Relaxed structures from a DFT study of Be on Ga's site at the Ga core of the Frank partial of vacancy type in GaAs (F-43m)

They can include metastable forms and reference structures, such as a clean host or a free molecule. Learned potentials proposed many of the starting structures, and made any amorphous part.

The defect in the dipole's cell (As308BeGa307, charge -1), relaxed in r2SCAN:
616
Lattice="21.3215 -21.2769 -1.8854 20.0624 21.2769 1.9412 0 0 16.0337" pbc="T T T"
As 23.968 -11.871 0.05
Ga 26.288 -11.035 0.028
As 26.293 -8.578 0.032
Ga 28.539 -7.604 0.006
As 33.069 -7.455 0.032
Ga 7.864 -6.641 0.043
As 28.514 -5.197 0.021
Ga 24.016 -4.525 0.042
As 7.915 -4.17 0.031
Ga 30.554 -3.864 0.032
As 35.279 -3.737 0.05
Ga 10.279 -3.616 -0.032
Ga 3.352 -2.956 0.03
As 24.116 -2.096 0.047
Ga 26.358 -1.142 0.022
As 3.495 -0.47 0.042
As 37.705 -0.356 0.049
As 19.101 -18.343 0.091
Ga 21.488 -17.579 0.093
As 21.58 -15.116 0.072
Ga 23.937 -14.335 0.059
Ga 16.94 -14.101 0.077
As 16.999 -11.635 0.07
Ga 19.344 -10.944 0.065
Ga 12.422 -10.408 0.077
As 19.381 -8.494 0.062
As 12.444 -7.95 0.089
Ga 21.704 -7.745 0.053
Ga 14.813 -7.388 0.059
Ga 35.274 -6.263 0.051
As 21.716 -5.301 0.054
As 14.85 -4.957 0.061
Ga 17.197 -4.323 0.068
Ga 37.636 -2.853 0.055
As 17.255 -1.906 0.09
Ga 29.524 -1.69 0.06
Ga 19.571 -1.166 0.074
Ga 12.707 -0.594 0.095
As 26.34 1.227 0.149
Ga 14.963 2.115 0.217
As 12.605 1.738 0.871
Ga 9.474 7.571 1.786
As 7.359 6.186 1.938
As 14.095 7.652 1.924
As 9.533 10.03 1.875
As 16.309 11.023 1.949
Ga 11.687 11.334 1.911
Ga 27.459 -14.286 2.034
As 27.474 -11.785 2.039
Ga 29.687 -10.617 2.014
As 29.761 -8.154 2.03
Ga 25.153 -7.757 2.039
Ga 31.894 -6.778 2.039
As 25.155 -5.308 2.041
Ga 27.413 -4.371 2.026
As 31.886 -4.271 2.04
As 4.504 -3.835 2.032
Ga 6.894 -3.166 2.033
Ga 34.051 -2.936 2.047
As 27.723 -1.941 2.029
Ga 23.019 -1.181 2.048
As 7.172 -0.651 2.022
As 34.054 -0.308 2.04
Ga 4.812 0.319 2.021
Ga 31.85 0.99 2.029
As 23.155 1.234 2.044
Be 25.298 1.956 2.032
As 4.967 2.82 2.01
As 32.15 3.473 2.021
Ga 7.376 3.609 2.017
Ga 34.532 4.028 2.023
As 25.296 4.186 2.023
As 18.546 4.521 2.043
Ga 27.592 4.899 2.02
Ga 20.841 5.292 2.026
As 34.647 6.516 2.012
As 27.71 7.339 2.005
As 20.85 7.736 1.992
Ga 30.086 7.85 2.007
Ga 23.167 8.47 1.996
Ga 16.342 8.58 1.962
As 30.117 10.312 1.999
As 23.188 10.917 1.982
Ga 25.526 11.601 1.988
Ga 18.615 11.862 1.964
As 25.562 14.051 1.977
As 18.637 14.32 1.954
Ga 20.977 15.101 1.966
As 21.044 17.563 1.958
As 22.677 -18.406 2.102
Ga 17.93 -17.492 2.093
As 25.116 -15.145 2.067
As 18.058 -15.012 2.08
Ga 20.419 -14.275 2.077
As 20.478 -11.811 2.067
As 13.545 -11.336 2.07
Ga 22.814 -11.04 2.056
Ga 15.896 -10.713 2.073
As 22.843 -8.582 2.053
As 15.925 -8.262 2.074
As 8.958 -7.569 2.054
Ga 18.273 -7.613 2.067
Ga 11.307 -6.964 2.063
As 18.306 -5.176 2.071
As 11.325 -4.479 2.069
Ga 20.622 -4.433 2.06
Ga 13.735 -4.112 2.066
As 20.716 -1.998 2.061
As 13.711 -1.718 2.075
Ga 16.091 -1.075 2.081
Ga 38.946 0.453 2.051
As 16.265 1.316 2.092
Ga 18.537 2.089 2.062
Ga 13.999 5.258 2.126
As 11.573 4.745 2.536
As 12.75 1.499 3.386
As 10.85 6.883 3.662
As 26.34 1.222 3.913
Ga 12.9 8.277 3.906
As 12.892 10.71 3.923
As 15.149 14.247 3.943
As 17.502 17.597 3.948
As 19.966 20.876 3.948
Ga 26.275 -11.035 4.044
As 26.284 -8.576 4.046
As 12.448 -7.936 4.044
Ga 28.514 -7.572 4.027
As 33.074 -7.467 4.041
As 28.5 -5.175 4.037
Ga 24.02 -4.527 4.047
Ga 30.552 -3.86 4.043
As 35.279 -3.738 4.049
Ga 3.353 -2.96 4.028
As 24.117 -2.098 4.045
Ga 29.523 -1.688 3.992
Ga 19.571 -1.16 4.05
Ga 26.36 -1.147 4.044
As 3.5 -0.475 4
Ga 1.159 0.397 3.996
As 30.505 0.512 4.035
Ga 35.349 0.511 4.035
Ga 21.909 2.001 3.997
Ga 15.05 2.11 4.027
As 8.555 2.614 4.045
As 35.612 3.045 4.031
Ga 3.747 3.654 3.995
As 28.729 4.119 4.035
As 21.929 4.442 4.033
Ga 31.111 4.474 4.036
Ga 24.252 5.153 3.989
Ga 17.44 5.342 4.044
As 31.205 6.934 4.016
Ga 33.567 7.479 4.019
As 24.275 7.595 3.992
As 17.443 7.776 3.986
Ga 26.606 8.268 3.983
Ga 19.742 8.58 3.996
As 26.639 10.705 3.986
As 19.75 11.03 3.975
Ga 29.012 11.246 3.999
Ga 15.133 11.769 3.952
Ga 22.078 11.791 3.982
As 22.12 14.25 3.972
Ga 24.473 14.967 3.983
Ga 17.466 15.127 3.956
Ga 19.87 18.398 3.957
As 19.102 -18.344 4.101
Ga 21.489 -17.582 4.106
As 21.578 -15.118 4.084
Ga 23.934 -14.339 4.074
Ga 16.938 -14.106 4.082
As 23.961 -11.874 4.063
As 16.999 -11.64 4.074
Ga 19.345 -10.946 4.072
Ga 12.433 -10.392 4.059
As 19.382 -8.496 4.069
Ga 21.706 -7.747 4.059
Ga 14.813 -7.367 4.084
Ga 7.857 -6.638 4.058
Ga 35.275 -6.265 4.057
As 21.719 -5.303 4.06
As 14.842 -4.931 4.093
Ga 17.194 -4.32 4.075
As 7.9 -4.163 4.062
Ga 37.635 -2.852 4.062
As 17.255 -1.902 4.065
Ga 12.711 -0.786 4.134
As 37.703 -0.355 4.053
Ga 8.248 0.112 4.147
As 19.592 1.268 4.082
As 15.176 4.503 4.087
Ga 10.269 -3.641 4.175
Ga 11.031 3.091 4.25
As 10.354 -1.221 4.815
Ga 28.54 1.819 4.764
Ga 9.559 7.331 5.786
As 9.598 9.88 5.832
As 7.348 6.149 5.901
As 13.996 7.522 5.939
Ga 11.687 11.313 5.925
Ga 27.493 -14.308 6.047
As 27.489 -11.801 6.036
Ga 29.717 -10.661 5.957
As 29.774 -8.183 6.003
Ga 31.892 -6.776 6.037
Ga 27.408 -4.36 6.042
As 31.887 -4.266 6.045
As 4.468 -3.851 6.041
As 27.74 -1.931 6.041
Ga 22.983 -1.25 6.045
As 34.112 -0.338 6.045
Ga 4.664 0.339 6.03
Ga 31.911 0.871 6.031
As 22.951 1.174 6.038
Ga 25.243 1.897 5.981
As 4.95 2.822 5.999
As 32.147 3.41 6.027
Ga 7.376 3.601 6.017
Ga 34.517 4.018 6.033
As 25.338 4.334 6.016
Ga 27.664 5.054 6.018
Ga 20.823 5.282 6.031
As 34.644 6.508 6.025
As 27.707 7.454 6.009
As 20.862 7.728 5.996
Ga 30.1 7.879 6.013
Ga 16.254 8.512 5.98
Ga 23.177 8.463 5.993
As 30.13 10.334 6.007
As 23.191 10.91 5.986
As 16.284 10.976 5.962
Ga 25.532 11.58 5.995
Ga 18.594 11.839 5.974
As 25.561 14.036 5.99
As 18.627 14.304 5.963
Ga 20.97 15.093 5.972
As 21.042 17.557 5.962
As 22.688 -18.405 6.114
Ga 17.927 -17.491 6.102
As 25.135 -15.146 6.075
As 18.055 -15.01 6.089
Ga 20.414 -14.275 6.086
As 20.475 -11.811 6.077
As 13.533 -11.317 6.077
Ga 22.81 -11.038 6.067
Ga 15.894 -10.729 6.078
As 22.841 -8.58 6.064
As 15.924 -8.284 6.076
Ga 25.15 -7.754 6.051
As 8.972 -7.574 6.06
Ga 18.268 -7.624 6.074
Ga 11.357 -7.091 6.076
As 25.153 -5.305 6.052
As 18.295 -5.19 6.076
As 11.411 -4.663 6.083
Ga 20.609 -4.453 6.064
Ga 13.747 -4.009 6.099
Ga 6.835 -3.168 6.064
Ga 34.067 -2.951 6.053
As 20.669 -2.021 6.064
As 13.86 -1.565 6.141
Ga 16.212 -1.032 6.085
As 6.923 -0.636 6.083
Ga 38.953 0.451 6.059
As 16.072 1.371 6.13
Ga 18.411 2.106 6.068
As 18.518 4.533 6.067
Ga 13.903 5.073 6.073
As 12.11 3.432 6.386
Ga 28.595 1.823 7.242
As 10.384 -1.185 7.342
As 10.705 6.864 7.843
Ga 12.834 8.2 7.936
As 12.876 10.662 7.935
Ga 26.288 -11.035 8.044
As 26.292 -8.578 8.049
Ga 28.538 -7.604 8.022
As 33.069 -7.454 8.048
As 28.511 -5.196 8.035
As 7.915 -4.17 8.048
Ga 10.279 -3.616 7.985
Ga 3.352 -2.957 8.047
Ga 29.525 -1.693 8.029
Ga 26.36 -1.215 8.04
Ga 8.334 0.208 7.963
Ga 1.157 0.398 8.035
As 30.517 0.503 8.031
As 26.385 1.161 8.018
Ga 21.878 2.011 8.045
As 8.586 2.822 8.045
As 35.61 3.042 8.038
Ga 3.766 3.654 8.005
As 28.728 4.115 8.006
As 21.927 4.447 8.038
Ga 31.113 4.473 8.016
Ga 24.234 5.18 8.006
As 31.205 6.934 8.017
Ga 33.564 7.492 8.023
As 24.271 7.613 8.011
As 17.452 7.775 7.981
Ga 26.61 8.266 8.032
Ga 19.748 8.577 7.99
As 26.637 10.702 8.012
As 19.751 11.026 7.98
Ga 29.008 11.245 8.009
Ga 15.113 11.754 7.957
Ga 22.077 11.784 7.987
As 15.142 14.241 7.951
As 22.112 14.241 7.979
Ga 24.46 14.955 7.987
Ga 17.463 15.125 7.963
As 17.503 17.598 7.955
Ga 19.876 18.4 7.965
As 19.991 20.879 7.956
As 19.101 -18.343 8.107
Ga 21.487 -17.579 8.11
As 21.579 -15.116 8.089
Ga 23.937 -14.335 8.076
Ga 16.939 -14.102 8.093
As 23.968 -11.872 8.066
As 16.998 -11.636 8.086
Ga 19.344 -10.947 8.081
Ga 12.426 -10.405 8.094
As 19.379 -8.497 8.079
As 12.445 -7.949 8.106
Ga 21.702 -7.75 8.069
Ga 14.813 -7.389 8.075
Ga 7.864 -6.641 8.06
Ga 35.273 -6.263 8.067
As 21.711 -5.306 8.069
As 14.849 -4.957 8.077
Ga 24.012 -4.537 8.057
Ga 17.196 -4.326 8.082
Ga 30.554 -3.866 8.051
As 35.279 -3.736 8.066
Ga 37.636 -2.853 8.071
As 24.1 -2.106 8.053
As 17.251 -1.908 8.104
Ga 19.568 -1.171 8.081
Ga 12.708 -0.595 8.111
As 3.495 -0.471 8.059
As 37.703 -0.356 8.065
Ga 35.347 0.51 8.059
As 19.577 1.259 8.051
As 15.118 4.518 8.116
Ga 17.396 5.344 8.076
Ga 14.967 2.114 8.23
Ga 10.733 4.358 8.16
As 12.61 1.737 8.886
Ga 9.473 7.571 9.803
As 14.096 7.652 9.94
As 9.533 10.03 9.892
Ga 11.687 11.335 9.928
Ga 29.687 -10.615 10.031
As 29.759 -8.152 10.047
Ga 27.412 -4.378 10.043
As 4.504 -3.836 10.049
As 27.727 -1.948 10.046
As 7.172 -0.652 10.039
Ga 4.811 0.318 10.037
Ga 31.853 0.988 10.047
Ga 25.298 1.949 10.049
As 4.967 2.82 10.027
As 32.147 3.472 10.038
Ga 7.376 3.609 10.034
Ga 34.53 4.027 10.04
As 25.299 4.357 10.04
Ga 27.646 4.913 10.037
Ga 20.835 5.296 10.042
As 7.359 6.186 9.955
As 34.646 6.515 10.029
As 27.722 7.351 10.021
As 20.849 7.738 10.009
Ga 30.098 7.859 10.024
Ga 23.164 8.472 10.013
Ga 16.343 8.579 9.979
As 30.121 10.318 10.015
As 23.189 10.918 9.998
As 16.31 11.022 9.966
Ga 25.527 11.601 10.005
Ga 18.616 11.861 9.981
As 25.562 14.05 9.994
As 18.638 14.319 9.971
Ga 20.978 15.099 9.982
As 21.044 17.561 9.975
As 22.677 -18.406 10.119
Ga 17.929 -17.492 10.11
As 25.116 -15.145 10.083
As 18.058 -15.013 10.097
Ga 20.418 -14.276 10.094
Ga 27.459 -14.286 10.051
As 20.477 -11.813 10.084
As 27.474 -11.784 10.056
As 13.544 -11.337 10.087
Ga 22.814 -11.041 10.073
Ga 15.895 -10.716 10.09
As 22.842 -8.584 10.07
As 15.922 -8.265 10.091
Ga 25.152 -7.761 10.056
As 8.958 -7.568 10.071
Ga 18.269 -7.62 10.084
Ga 11.307 -6.963 10.08
Ga 31.894 -6.778 10.056
As 25.153 -5.312 10.058
As 18.297 -5.184 10.088
As 11.325 -4.479 10.086
Ga 20.612 -4.45 10.076
As 31.885 -4.27 10.056
Ga 13.735 -4.113 10.083
Ga 6.894 -3.166 10.05
Ga 34.051 -2.936 10.063
As 20.691 -2.015 10.078
As 13.711 -1.718 10.092
Ga 22.999 -1.246 10.065
Ga 16.091 -1.076 10.098
As 34.054 -0.309 10.057
Ga 38.944 0.453 10.068
As 22.989 1.18 10.061
As 16.265 1.315 10.109
Ga 18.535 2.091 10.079
As 18.544 4.521 10.06
Ga 14 5.258 10.143
As 11.574 4.745 10.552
As 12.754 1.499 11.402
As 10.85 6.883 11.678
Ga 12.9 8.277 11.922
As 12.893 10.71 11.94
Ga 28.514 -7.571 12.045
Ga 3.353 -2.96 12.045
As 3.499 -0.475 12.017
Ga 1.159 0.397 12.012
Ga 15.053 2.109 12.047
As 35.61 3.045 12.049
Ga 3.747 3.654 12.012
As 31.205 6.932 12.034
Ga 33.567 7.478 12.036
As 24.273 7.614 12.019
As 17.443 7.776 12.004
Ga 26.612 8.268 12.005
Ga 19.742 8.579 12.016
As 26.641 10.705 12.003
As 19.751 11.03 11.992
Ga 29.014 11.247 12.017
Ga 15.133 11.769 11.968
Ga 22.079 11.788 12.003
As 15.149 14.247 11.96
As 22.121 14.248 11.99
Ga 24.473 14.966 12
Ga 17.466 15.127 11.973
As 17.501 17.597 11.965
Ga 19.87 18.398 11.974
As 19.965 20.876 11.965
As 19.102 -18.344 12.118
Ga 21.489 -17.583 12.123
As 21.578 -15.118 12.101
Ga 23.934 -14.339 12.091
Ga 16.937 -14.107 12.099
As 23.961 -11.874 12.08
As 16.998 -11.641 12.092
Ga 26.275 -11.035 12.062
Ga 19.344 -10.948 12.089
Ga 12.432 -10.392 12.077
As 26.284 -8.576 12.063
As 19.38 -8.498 12.086
As 12.447 -7.937 12.061
Ga 21.704 -7.751 12.076
As 33.074 -7.467 12.058
Ga 14.812 -7.369 12.101
Ga 7.857 -6.638 12.076
Ga 35.275 -6.265 12.073
As 21.714 -5.308 12.078
As 28.498 -5.174 12.057
As 14.84 -4.932 12.111
Ga 24.016 -4.54 12.066
Ga 17.192 -4.322 12.094
As 7.9 -4.163 12.079
Ga 30.553 -3.863 12.058
As 35.279 -3.737 12.066
Ga 37.635 -2.852 12.079
As 24.102 -2.109 12.072
As 17.251 -1.904 12.084
Ga 29.523 -1.691 12.058
Ga 19.567 -1.165 12.076
Ga 26.363 -1.22 12.059
As 37.702 -0.355 12.07
As 30.518 0.503 12.062
Ga 35.346 0.512 12.055
As 26.384 1.156 12.078
As 19.571 1.265 12.11
Ga 21.874 2.014 12.076
As 8.556 2.614 12.062
As 28.728 4.108 12.067
As 21.919 4.449 12.056
As 15.177 4.502 12.104
Ga 31.113 4.472 12.056
Ga 24.229 5.181 12.069
Ga 17.441 5.342 12.065
Ga 10.269 -3.641 12.193
Ga 12.712 -0.786 12.151
Ga 8.248 0.112 12.164
Ga 11.033 3.09 12.266
As 10.354 -1.221 12.832
Ga 28.595 1.822 12.849
Ga 9.559 7.331 13.803
As 9.598 9.88 13.848
As 7.348 6.149 13.917
Ga 11.688 11.313 13.942
Ga 29.717 -10.661 13.974
As 29.774 -8.183 14.02
Ga 4.664 0.339 14.047
As 4.951 2.822 14.016
As 32.147 3.41 14.049
Ga 7.376 3.601 14.034
Ga 27.663 5.054 14.049
As 34.644 6.508 14.043
As 13.997 7.522 13.955
As 27.706 7.454 14.031
As 20.862 7.728 14.017
Ga 30.1 7.878 14.033
Ga 16.254 8.512 13.998
Ga 23.177 8.463 14.03
As 30.129 10.334 14.024
As 23.191 10.91 14.009
As 16.285 10.976 13.978
Ga 25.532 11.58 14.014
Ga 18.594 11.839 13.992
As 25.561 14.036 14.007
As 18.627 14.304 13.98
Ga 20.97 15.093 13.989
As 21.042 17.557 13.979
As 22.688 -18.405 14.131
Ga 17.928 -17.491 14.119
As 25.135 -15.146 14.092
As 18.055 -15.01 14.107
Ga 20.415 -14.275 14.103
Ga 27.493 -14.308 14.064
As 20.475 -11.811 14.094
As 27.489 -11.801 14.053
As 13.533 -11.316 14.094
Ga 22.81 -11.037 14.084
Ga 15.893 -10.728 14.096
As 22.841 -8.58 14.082
As 15.924 -8.283 14.093
Ga 25.15 -7.754 14.069
As 8.971 -7.575 14.078
Ga 18.268 -7.624 14.092
Ga 11.356 -7.092 14.094
Ga 31.893 -6.776 14.055
As 25.153 -5.305 14.072
As 18.295 -5.19 14.094
As 11.411 -4.663 14.1
Ga 20.609 -4.453 14.084
Ga 27.408 -4.36 14.066
As 31.887 -4.266 14.062
Ga 13.747 -4.009 14.118
As 4.468 -3.85 14.058
Ga 6.836 -3.167 14.081
Ga 34.067 -2.951 14.072
As 20.668 -2.021 14.088
As 27.74 -1.931 14.066
Ga 22.982 -1.25 14.082
Ga 16.212 -1.032 14.107
As 6.923 -0.636 14.1
As 34.112 -0.338 14.068
Ga 38.953 0.451 14.076
Ga 31.911 0.871 14.065
As 22.951 1.174 14.081
Ga 25.242 1.898 14.114
Ga 18.411 2.106 14.107
Ga 34.517 4.018 14.052
As 25.338 4.334 14.057
As 18.517 4.533 14.089
Ga 13.904 5.073 14.09
Ga 20.823 5.283 14.07
As 13.86 -1.565 14.159
As 16.071 1.371 14.154
As 12.11 3.432 14.401
Ga 28.539 1.821 15.327
As 10.384 -1.185 15.358
As 10.706 6.863 15.859
Ga 8.334 0.208 15.979
Ga 3.767 3.654 16.021
As 28.728 4.125 16.037
Ga 31.111 4.475 16.036
As 31.205 6.935 16.036
Ga 33.563 7.493 16.041
As 24.273 7.594 16.038
As 17.451 7.776 15.999
Ga 12.834 8.2 15.952
Ga 19.748 8.577 16.011
As 12.876 10.662 15.951
As 26.636 10.701 16.029
As 19.751 11.027 15.997
Ga 29.007 11.244 16.027
Ga 15.113 11.754 15.973
Ga 22.076 11.786 16.007
As 15.142 14.241 15.968
As 22.111 14.243 15.997
Ga 24.46 14.956 16.004
Ga 17.463 15.125 15.98
As 17.503 17.598 15.972
Ga 19.876 18.401 15.981
As 19.991 20.88 15.973
Ga 1.158 0.398 16.051
As 30.503 0.512 16.059
Ga 35.349 0.509 16.079
As 19.598 1.262 16.079
Ga 21.913 1.999 16.124
As 8.586 2.822 16.062
As 35.611 3.042 16.056
As 21.937 4.44 16.06
As 15.117 4.519 16.134
Ga 24.257 5.152 16.085
Ga 17.396 5.344 16.098
Ga 26.605 8.265 16.054
Ga 10.733 4.356 16.177
